Simulation summary

We ran PBE0 on Sc2Ge2O5 (P-3m1) and found that its calculated energy gap is 2.4 eV.

We ran AM05 on Fe3Co4Pt (Cmmm) (+2.4% uniaxial strain along [001], other dimensions held) and found that its calculated energy gap is 0.0 eV.

We ran PBE on MnCdSSe (P3m1) (↑↓↑↓ spin stacking of (0001) planes) and found that its calculated energy gap is 0.3 eV.

When Sn2LaKO6 (Amm2) ((010) plane strained biaxially by +2%) is calculated with HSE06@PBE, the calculated energy gap is 2.4 eV.

We ran GW (G₀W₀@PBE) on ordered Cd0.5Hg0.5S (P-4m2) ((001) plane strained biaxially by -2.25%) and found that its calculated energy gap is 0.7 eV.

When PtTiS4 (P2/m) is calculated with HSE06, the calculated energy gap is 0.9 eV.

We ran HSE06@PBE on ordered Cd0.2Hg0.4Zn0.4S (Imm2) ((010) plane strained biaxially by +1.5%) and found that its calculated energy gap is 1.5 eV.

When Ni2ZnO4 (Fd-3m) (↑↓↑↓ spin stacking of (001) planes) is calculated with revPBE, the calculated energy gap is 0.0 eV.

When SnAs (tin arsenide) (Fm-3m) (cell parameters taken from SnSb) is calculated with PBE, the calculated energy gap is 0.0 eV.

When AlMo4Se8 (R3m) is calculated with PBE, the calculated energy gap is 0.2 eV.

We ran HSE06@PBE on ordered Hf0.5Zr0.5O2 (P-4m2) and found that its calculated energy gap is 6.3 eV.

When CdSiN2 (R3m) (+1% biaxial strain in the (0001) plane) is calculated with PBEsol, the calculated energy gap is 0.0 eV.

When K3In3Bi2 (P-6m2) (on the lattice of K3Ag3Bi2) is calculated with r2SCAN, the calculated energy gap is 0.0 eV.

When ZnBe2Cd2Te5 (R3m) is calculated with PBEsol, the calculated energy gap is 1.2 eV.

We ran PBE on Mg3CdZn2O6 (Pm) and found that its calculated energy gap is 1.2 eV.

When PbAl2ZrO6 (P4/mmm) is calculated with HSE06@PBE, the calculated energy gap is 3.3 eV.

We ran LDA on Al2YLaO6 (R32) and found that its calculated energy gap is 4.5 eV.

When Ca3BN3 (P4/mmm) is calculated with HSE03, the calculated energy gap is 1.1 eV.

When a sheet of GeSe is calculated with HSEsol, the calculated energy gap is 1.1 eV.

We ran PBE on NbHfCa2O6 (P4/mmm) (cell parameters taken from Sr2HfNbO6) and found that its calculated energy gap is 0.0 eV.

When AlB3N4 (Pmm2) is calculated with r2SCAN+D3(BJ), the calculated energy gap is 3.0 eV.

We ran HSE06@PBE on a 2D slab of ordered Hf0.5Zr0.5Se2 (in-plane strain: +2.4%, biaxial) and found that its calculated energy gap is 1.6 eV.

We ran PBE+D3 on trigonal tellurium (P3_121) ((0001) plane strained biaxially by +2.4%) (remark: doubtful: the gap is so narrow that the bands may be crossed or inverted) and found that its calculated energy gap is 0.1 eV. As measured, unstrained Te (hexagonal, P3121) has a band gap of 0.33 eV.

When PbSnO2 (P4mm) is calculated with HSE06@PBE, the calculated energy gap is 1.4 eV.